In in No. 139
functional: r²SCAN
basal-plane ρe-ph at 300 K: 10.55 μΩ·cm
phonon-limited resistivity along the c axis at 300 K: 11.55 μΩ·cm
electron-phonon interaction constant lambda: 1.235
electron mean free path at 300 K: 7.079 nm
measured: resistivity 8.33 μΩ cm (in the basal plane, 298 K), resistivity 8 μΩ cm (tetragonal, single crystal, along c, 298 K), electron–phonon coupling constant 0.81 (empirical, from tunnelling, Tc and specific heat)